Computed values

## α-cristobalite SiO<sub>2</sub>(101) surface with 4.9 single silanols/nm², etch step (*O)SiF2(CH3) + HF(g) + NH3(g) → *OH + NH3(g) + SiF3(CH3)(g) (HF breaking the last Si-O back bond, with NH3 as the proton's relay), simulation cell of 1.63 nm²
r2SCAN+rVV10 results
remark: a proton is already shared or passed in the adsorbed state
change in zero-point energy on co-adsorption of the two molecules before they react: 0.22 eV